Calculated properties

[N12] β-Ta₂N, (112̄0) surface, 10.5 Å slab: work function = 3.51 eV
[BEEF-vdW] TiCuAl6 in Cmmm, neutral Ti vacancy, 32-atom cell, from the pure elements (remark: doubtful: it includes the strain energy of another functional's geometry): defect formation energy = 2.43 eV
[HSE] PtNiCu3 in Imm2, (010) surface, 5.3 Å film (remark: doubtful: it includes the strain energy of another functional's geometry): surface energy = 1.25 J/m²
[GGA-PBEsol] y-Y₂Si₂O₇, Cd_Y, substitution level 1/8: net spin moment of the cell = 1 μB, largest spin moment on one atom = 0.140 μB
[r²SCAN] LaIrAuGa₂ in P4/nmm, (100) surface, 4.3 Å slab: work function = 3.18 eV
[r2SCAN+D3(BJ)] IrPdSi in F-43m, neutral Ir-on-Si antisite, 48-atom cell, from the pure elements: defect formation energy = 4.69 eV
[GGA-PBEsol] Nb3Zn in Pm-3n, Ga substituting for Zn, 1 in 8: density of states within about 0.4 eV of the Fermi level = 1.248 states/eV per atom
[vdW-DF3-opt2] Cu₂InAlS₂Se₂ in C2, (100) surface, 13.8 Å slab: electron affinity = 4.06 eV